[DFT (PBEsol)] orthorhombic BaCaMgTe3 (barium calcium magnesium telluride) (Cmcm), under biaxial strain of -1.5% in the (100) plane: energy relative to the unstrained cell = 2.164 meV/atom, mean in-plane stress, positive in tension = -0.715 GPa